{"compound": "Zn3BiI3", "space_group": "Pm", "method": "r²SCAN+D3(BJ)-ATM", "min. optical phonon freq. at Γ (imag. as negative) [cm^-1]": 25.03}
{"compound": "HfW2O8", "space_group": "P-3m1", "system": "+1.6% biaxial strain in the (0001) plane", "method": "r²SCAN+D3(BJ)", "remark": "doubtful: it relaxed to a cell whose proportions differ from the given one's by over 8%", "min. optical phonon freq. at Γ (imag. as negative) [cm^-1]": 48.03}
{"compound": "MgAg2SnTe4", "space_group": "I-4", "method": "PBEsol", "min. optical phonon freq. at Γ (imag. as negative) [cm^-1]": 27.77}
{"compound": "Li2InI3", "space_group": "P-4m2", "system": "under an applied pressure of 4 GPa", "method": "r²SCAN", "min. optical phonon freq. at Γ (imag. as negative) [cm^-1]": 22.07, "average ε∞": 4.773, "mean long-wavelength refractive index": 2.185, "refractive index difference ne − no": -0.134}